First-principles data

| formula | symmetry | system | method | result | experiment |
|---|---|---|---|---|---|
| ZrSe5 | #63 | - | r2SCAN+D3(BJ) | lattice constant a 3.705 angstrom; unit-cell parameter b 13.78 angstrom; length of lattice vector c 12.34 angstrom; mass density 5.125 g/cm^3; avg. NN distance rNN 2.542 angstrom; average bond length from Zr to its 8 closest atoms 2.740 angstrom | - |
| TaPtSSe3 | #156 | Sb_Se (site 3 of 3), 1 in 12 | r2SCAN+D3(BJ) | lattice constant a 3.558 angstrom; length of lattice vector c 11.94 angstrom; avg. dopant–NN distance (3 neighbors) 2.629 angstrom; change in cell volume per atom 0.903 % | - |
| ScTiCu4InGa | #123 | - | PBEsol | lattice constant a 4.509 angstrom; length of lattice vector c 5.939 angstrom; mass density 7.311 g/cm^3; avg. NN distance rNN 2.683 angstrom; average bond length from In to its 14 closest atoms 2.897 angstrom; average bond length from Ga to its 14 closest atoms 2.897 angstrom | - |
| K2Ag2TiSe4 | #21 | Ba_K, 1 in 8 | HSE06 | lattice constant a 6.163 angstrom; unit-cell parameter b 13.55 angstrom; length of lattice vector c 6.127 angstrom; avg. dopant–NN distance (18 neighbors) 3.913 angstrom; change in cell volume per atom -0.854 % | - |
| Sc6GeSe2S3 | #12 | Hf_Sc (site 2 of 2), 1 in 18 | r2SCAN | lattice constant a 6.543 angstrom; unit-cell parameter b 11.34 angstrom; length of lattice vector c 6.550 angstrom; avg. dopant–NN distance (6 neighbors) 2.668 angstrom; change in cell volume per atom -0.196 % | - |
| YPt2Zn | P4/mmm | - | r2SCAN | lattice constant a 3.462 angstrom; length of lattice vector c 5.927 angstrom | - |
| In5Al3As8 | #8 | - | PBEsol | lattice constant a 27.45 angstrom; unit-cell parameter b 4.193 angstrom; length of lattice vector c 7.253 angstrom | - |
| Rh3CoNi12 | #123 | - | r2SCAN | lattice constant a 3.579 angstrom; length of lattice vector c 14.14 angstrom | - |
| Zn2In3AlO8 | #166 | - | r2SCAN | lattice constant a 6.201 angstrom; length of lattice vector c 14.99 angstrom | - |
| SrCO3 | #155 | - | r2SCAN | lattice constant a 5.158 angstrom; length of lattice vector c 9.464 angstrom; mass density 3.373 g/cm^3; avg. NN distance rNN 1.538 angstrom; average bond length from Sr to its 6 closest atoms 2.522 angstrom | SrCO3 (strontianite, Pnma): density 3.7 g/cm³ |
| Mg6La2Ge3 | - | thin film exposing the (10-10) face, about 7 Å thick (on the ordered crystal's own axes) | PBEsol | lattice constant a 4.333 angstrom; unit-cell parameter b 8.196 angstrom; avg. NN distance rNN 2.777 angstrom; geometric thickness (center to center of the outermost atoms) 5.378 angstrom | - |
| Au5In | R32 | Pb substituting for In, 1 in 4 | r2SCAN | lattice constant a 5.088 angstrom; length of lattice vector c 14.80 angstrom; avg. dopant–NN distance (12 neighbors) 3.030 angstrom; change in cell volume per atom 1.490 % | - |
| Hf3S2Te4 | #156 | I_Te (site 1 of 4), 1 in 16 | r2SCAN+D3(BJ) | lattice constant a 3.844 angstrom; length of lattice vector c 19.57 angstrom; avg. dopant–NN distance (3 neighbors) 2.941 angstrom; change in cell volume per atom -0.280 % | - |
| SrTlSCl | #160 | - | r2SCAN+rVV10 | lattice constant a 4.251 angstrom; length of lattice vector c 23.22 angstrom | - |
| MnFeSi4 | #123 | Ga_Si (next to 4 Mn and 1 Si), 1 in 36 | r2SCAN | lattice constant a 2.713 angstrom; length of lattice vector c 10.26 angstrom; avg. dopant–NN distance (5 neighbors) 2.458 angstrom; change in cell volume per atom 0.482 % | - |
| RuIr3 | #194 | Ni_Ir, 1 in 18 | PBEsol | lattice constant a 5.414 angstrom; length of lattice vector c 4.337 angstrom; avg. dopant–NN distance (12 neighbors) 2.677 angstrom; change in cell volume per atom -0.919 % | - |
| MnFe2Ni2 | R-3m | - | r2SCAN | lattice constant a 4.107 angstrom; length of lattice vector c 12.20 angstrom | - |
| Ti3Pt2Si3 | #63 | Nb_Ti (15-fold site), 1 in 18 | r2SCAN | lattice constant a 3.812 angstrom; unit-cell parameter b 10.07 angstrom; length of lattice vector c 12.55 angstrom; avg. dopant–NN distance (15 neighbors) 3.013 angstrom; change in cell volume per atom 0.120 % | - |
| Ti3AlC | #166 | Cr_Al, 1 in 7 | r2SCAN | lattice constant a 5.886 angstrom; length of lattice vector c 7.212 angstrom; avg. dopant–NN distance (12 neighbors) 2.878 angstrom; change in cell volume per atom -0.293 % | - |
| orthorhombic FeSi2 | - | Ni_Si (site 2 of 2), 1 in 16 | PBEsol | lattice constant a 9.805 angstrom; unit-cell parameter b 7.710 angstrom; length of lattice vector c 7.744 angstrom; avg. dopant–NN distance (9 neighbors) 2.433 angstrom; change in cell volume per atom 0.242 % | - |
| ScIn4AlN6 | P3m1 | Cd substituting for In (site 4 of 4), 1 in 16 | r2SCAN | lattice constant a 3.459 angstrom; length of lattice vector c 16.85 angstrom; avg. dopant–NN distance (4 neighbors) 2.220 angstrom; change in cell volume per atom 0.236 % | - |
| ScNbPd14 | #123 | - | r2SCAN | lattice constant a 5.557 angstrom; length of lattice vector c 7.888 angstrom | - |
| MgTaNi2 | #123 | - | r2SCAN | lattice constant a 3.079 angstrom; length of lattice vector c 6.244 angstrom | - |
| SrAg4Zn | #187 | Pd_Ag (8-fold site), 1 in 24 | r2SCAN | lattice constant a 5.760 angstrom; length of lattice vector c 4.378 angstrom; avg. dopant–NN distance (8 neighbors) 2.781 angstrom; change in cell volume per atom -0.550 % | - |